PBEsol+DMFT at 600 K predicts that AlCrB$_{2}$O$_{6}$ (R$\bar{3}$) (double counting: following, kelvin: 600) has a DMFT lasting moment m averaged over the Cr sites of 3.0 μ_B.
PBEsol+DMFT at 600 K predicts that CrNa$_{3}$F$_{6}$ (R3) (double counting: following, kelvin: 600) has a DMFT lasting moment m averaged over the Cr sites of 2.9 μ_B.